DFT results

formula & symmetry & system & theory & remark & result \\
\hline
V4InGeN2 & P-6m2, no. 187 & - & HISS & - & mean density of states in a window of roughly ±0.2 eV centred on E_F 0.421 states/eV per atom \\
Zr2AgZn6 & P6/mmm, no. 191 & - & SG4 & - & mean density of states in a window of roughly ±0.2 eV centred on E_F 0.473 states/eV per atom \\
Ra2LaOsO6 & Fm-3m, no. 225 & - & DFT-PBEsol & not the ground state & mean density of states in a window of roughly ±0.2 eV centred on E_F 0.259 states/eV per atom; spin polarisation in the vicinity of the Fermi level 51.75 %; maximum local spin moment 1.406 μ_B \\
AgO & P4_2/mmc, no. 131 & - & DFT (r2SCAN) & - & mean density of states in a window of roughly ±0.2 eV centred on E_F 0.426 states/eV per atom; ⟨v_F⟩ 3.696 10⁵ m/s; Voigt–Reuss–Hill shear modulus 7.86 GPa; VRH Young's modulus 23.07 GPa; elastic stiffness coefficient c11 140.0 GPa; elastic stiffness coefficient c12 83.09 GPa \\
Zr2AuB2 & Cmmm, no. 65 & - & DFT (LDA) & - & mean density of states in a window of roughly ±0.2 eV centred on E_F 0.518 states/eV per atom \\
GaAl2N2P & P3m1, no. 156 & - & DFT-PBEsol & - & mean density of states in a window of roughly ±0.2 eV centred on E_F 0.106 states/eV per atom; in-plane Drude plasma frequency 2.543 eV; ⟨ρλ⟩ (orientational average) 46.99 10⁻¹⁶ Ω m²; basal-plane ρλ 39.05 10⁻¹⁶ Ω m² \\
In5N3Sb2 & R-3m, no. 166 & keeping the In5N3As2 lattice & DFT (LDA) & - & mean density of states in a window of roughly ±0.2 eV centred on E_F 0.277 states/eV per atom \\
PtRh3 & Pm-3m, no. 221 & - & DFT (LDA) & - & mean density of states in a window of roughly ±0.2 eV centred on E_F 1.576 states/eV per atom; ⟨v_F⟩ 4.108 10⁵ m/s \\
PdIn2 & I4/mcm, no. 140 & - & vdW-DF3-opt2 & doubtful & mean density of states in a window of roughly ±0.2 eV centred on E_F 0.387 states/eV per atom \\
CaYNi2 & P4/mmm, no. 123 & keeping the CaYPt2 lattice & DFT-PBEsol & - & mean density of states in a window of roughly ±0.2 eV centred on E_F 0.602 states/eV per atom; ⟨v_F⟩ 4.390 10⁵ m/s \\
Ni4SeTe3 & R3m, no. 160 & - & rSCAN & - & mean density of states in a window of roughly ±0.2 eV centred on E_F 0.886 states/eV per atom \\
HfTe2 & P6_3mc, no. 186 & under 1.5 GPa & LDA+SOC & - & mean density of states in a window of roughly ±0.2 eV centred on E_F 0.327 states/eV per atom \\
La2ScSn2 & Immm, no. 71 & keeping the La2ScGe2 lattice & DFT (r2SCAN) & - & mean density of states in a window of roughly ±0.2 eV centred on E_F 0.854 states/eV per atom; polarization-averaged intraband plasma energy 2.634 eV; ⟨ρλ⟩ (orientational average) 24.12 10⁻¹⁶ Ω m² \\
Ir3Zn & P-6m2, no. 187 & keeping the Co3Zn lattice & DFT (r2SCAN) & - & mean density of states in a window of roughly ±0.2 eV centred on E_F 0.641 states/eV per atom; ⟨v_F⟩ 5.532 10⁵ m/s \\
Ta4Ti3 & P6/mmm, no. 191 & - & hybrid DFT (HSE06) & - & mean density of states in a window of roughly ±0.2 eV centred on E_F 0.932 states/eV per atom \\
Ba2Au2Zn & Immm, no. 71 & - & DFT (r2SCAN) & - & mean density of states in a window of roughly ±0.2 eV centred on E_F 0.458 states/eV per atom; polarization-averaged intraband plasma energy 3.139 eV; ⟨ρλ⟩ (orientational average) 27.92 10⁻¹⁶ Ω m² \\